AlCu2W (P4mm, #99) was studied in GGA-PBEsol, where its average DOS within approximately ±0.2 eV of the Fermi level equals 0.375 states/eV per atom, its average Fermi velocity equals 5.283 10⁵ m/s, its Voigt–Reuss–Hill shear modulus equals 75.49 GPa, its E_VRH equals 199.6 GPa, its elastic stiffness c11 equals 314.6 GPa and its elastic stiffness c12 equals 116.5 GPa.

AgAl3Zr4 (I4/mmm, #139) was studied in HSE, where its average DOS within approximately ±0.2 eV of the Fermi level equals 0.626 states/eV per atom.